First-principles data

Sn2F4(s), molecules joined by long bonds, space group C2/c, 4 formula units per primitive cell by PBE0-D4//rev-vdW-DF2 (remark: the same calculation in rev-vdW-DF2 missed its lab check on differences between like compounds; melting and decomposition are ignored) -> log10 VP (Pa, 25 °C) -15.7, log10 VP (Pa, 350 °C) -0.1, log10 VP (Pa, 400 °C) 0.9, log10 VP (Pa, 450 °C) 1.8, T_subl at p_sat = 1 Torr 740 K
amorphous InGaZnO4 cooled from the melt at 3 K/ps, Ga atom (bonded to 4 O at 1.84 to 1.94 Å), melt-quench model no. 4, without defects by r²SCAN with semicore states (remark: such values missed their lab check; a learned potential made the glass) -> gallium-71 quadrupolar coupling C_Q 18.6 MHz
amorphous SiO2 with 4.1 OH per nm², bis(ethylcyclopentadienyl)ruthenium adsorbed on a full inhibitor layer of butyltrihydroxysilane (bound by Si(nBu)(OH)3 + H* → SiC4H11O2* + H2O; 2.8 per nm²), less one molecule per cell,, 1.45 nm² cell by transition-state theory on rev-vdW-DF2//r²SCAN+rVV10 (remark: not checked against measurements; one patch of a glass that a learned potential made; the slab has a lower form; with estimated vibrations) -> Ea(molecular desorption, 250 °C) in the Arrhenius rate law 0.86 eV, common logarithm of k_des in s⁻¹ for the molecularly adsorbed species leaving intact at 150 °C 8.0, common logarithm of k_des in s⁻¹ for the molecularly adsorbed species leaving intact at 250 °C 9.9, common logarithm of k_des in s⁻¹ for the molecularly adsorbed species leaving intact at 350 °C 11.3
the gas-phase dissociative ionization e⁻ + PdO2 → PdO + O⁺ + 2 e⁻ by B2GP-PLYP-D3(BJ)//ωB97X-D3(BJ) (remark: not checked against measurements; a ground state's spin is unsure) -> thermodynamic threshold energy at 0 K 15.98 eV
t-ZrO2 (110) slab in vacuum (P42/nmc, 6 cation layers), Miller indices based on a 3.6 × 3.6 × 5.2 Å unit cell, each surface carrying 2 extra O in peroxide form per 26 Å² cell by r²SCAN+rVV10 (remark: not checked against measurements) -> longitudinal surface stress along the 5.08 Å edge of the surface cell (negative if compressive) 7.46 N/m, surface stress component perpendicular to the 5.08 Å axis (positive in tension) 7.87 N/m, shear surface stress abs(f12) (axis 1 along the 5.08 Å lattice vector) 0.01 N/m
Ru(ads) on Ru(0001) (I precoverage: 5.9 atoms per nm²), 1.02 nm² surface supercell by RPBE//rev-vdW-DF2 (remark: the same calculation in rev-vdW-DF2 missed its lab check on clean surfaces) -> formation energy with solid elemental Ru as reference 1.40 eV, change in adsorption energy relative to the clean surface (positive = weaker binding) 0.17 eV
isolated neutral La–Ir diatomic system, lowest state identified, atoms colliding head-on, vs. initial relative kinetic energy by scalar-relativistic PBE0 (remark: not checked against measurements; lacks spin-orbit coupling, which matters here) -> closest-approach distance at 1 eV 1.727 Å, closest-approach distance at 3 eV 1.691 Å, closest-approach distance at 10 eV 1.599 Å, closest-approach distance at 30 eV 1.451 Å, closest-approach distance at 100 eV 1.232 Å, closest-approach distance at 300 eV 1.013 Å
atomic F adsorbed on hydroxylated monoclinic HfO2(-111), with 2.3 terminal OH and 2.3 bridging OH per nm², coverage 0.76 per nm² by r²SCAN+rVV10 -> shortest adsorbate–surface F–Hf distance 2.03 Å, shortest H···F hydrogen-bond distance (surface O-H donor) 1.65 Å
silicon [Fd-3m], Si primary knock-on atom (PKA), PKA coordinated by 4 Si, 144-atom supercell, 0 K, recoil direction [-1 0.19 0], 47° from the direction to a bonded neighbor, impact parameter 1.5 Å with the Si atom 4.3 Å ahead, single trajectory, PKA energy 22.6 eV by DFT-r2SCAN (remark: not checked against measurements) -> maximum potential energy along the trajectory relative to the perfect crystal 20.06 eV
Σ73 (11 5 0)[001] symmetric tilt grain boundary in bcc Mo by r²SCAN + Landauer transport (remark: this method missed its lab check) -> RA product 0.893 fΩ m², mean electron reflectance 52.0 %, ballistic Landauer conductance per unit area 0.5828 ×10¹⁵ S/m²
bare WC(0001), ending in W, reaction MoCl5 → MoCl4* + Cl*, 0.88 nm² cell, gas at 10 Pa by transition-state theory on optB88-vdW//r²SCAN+rVV10 (remark: r2SCAN+rVV10 missed its lab check on sticking probabilities; a lower, reacted state exists; an upper limit; no saddle was found) -> log10 of the fraction of impinging molecules that react at 250 °C 0.0
clean W(110), C atom (in C8H23N4Ti; bonded to 2 H and N, and to 3 W of the surface; one of 2 alike) of reacted Ti(NMe2)4 (split into C8H23N4Ti (on W) and H (on W)), areal coverage of 0.88 per square nanometer by r²SCAN ΔSCF on r²SCAN+rVV10 geometries (remark: its lab check passed, but had no case like this; other products may be lower) -> Fermi-referenced C 1s XPS binding energy calibrated to a single measured peak 285.47 eV
structurally distorted (100)-oriented cubic TaN with a bare surface, surface Ta atom (bonded to 5 N, and to N of the adsorbate; 0.6 Å below the adsorbate-free surface's top heavy atom; one of 2 alike) beside intact adsorbed SiMe2(NMe2)2, areal coverage of 0.65 per square nanometer by r²SCAN ΔSCF on r²SCAN+rVV10 geometries (remark: its lab check passed, but had no case like this; the thin slab distorts; the surface is metastable, as it has a lower form; partly dissociated, with a bond stretched by over 18%; the slab is probably too thin, so it may be 0.4 eV off; its calibration, in a metal, may not carry over) -> Fermi-referenced Ta 4f7/2 XPS binding energy calibrated to a single measured peak 23.85 eV
amorphous In-Ga-Zn oxide (In:Ga:Zn = 2:1:3), O atom (bonded to 1 In and 3 Zn at 1.91 to 2.20 Å), defect-free, quenched sample 2 by r²SCAN with semicore states (remark: such values missed their lab check; a learned potential made the glass) -> nuclear quadrupole coupling constant C_Q of ¹⁷O 3.21 MHz
OH-terminated α-Al2O3(0001) with a bridging-OH coverage of 15.3 per nm², reaction (O)2AlCl* + H2O → (O)2Al(OH)* + HCl (co-reactant's ligand exchange; following O-H* + AlCl3 → O-AlCl2* + HCl and then O-H* + O-AlCl2* → (O)2AlCl* + HCl; the grafted Al is bonded to two O and one OH of the surface), surface cell area 1.37 nm² by transition-state theory on HSE06-D3(BJ)//r²SCAN+rVV10 (remark: r2SCAN+rVV10 missed its lab check on barriers; the products lie above the transition state; the saddle may be that of another motion) -> log rate (base 10, s⁻¹ per free site) with the gas at 1 Torr as the initial state, at 100 °C 3.0, log rate (base 10, s⁻¹ per free site) with the gas at 1 Torr as the initial state, at 200 °C 2.7, log rate (base 10, s⁻¹ per free site) with the gas at 1 Torr as the initial state, at 300 °C 2.6, log rate (base 10, s⁻¹ per free site) with the gas at 1 Torr as the initial state, at 400 °C 2.6, log10(k/s⁻¹) from the adsorbed state at 100 °C 5.4, log10(k/s⁻¹) from the adsorbed state at 200 °C 6.8
beta-silicon nitride [P63/m], defect pair of Ti replacing Si and C replacing Si, charge -2, C1 symmetry, local vibrational mode: the 2nd highest of 2 found about its light atoms, in a phonon gap by DFT-r2SCAN (remark: its lab check passed, but had no case like this; the ground state's spin is unsure; the defect has a further local mode, which wasn't calculated; further local modes may be missing; may lie within the host's longitudinal optical band) -> harmonic vibrational wavenumber 768 cm⁻¹, harmonic frequency with ¹³C substituted for ¹²C at the defect C atom 757 cm⁻¹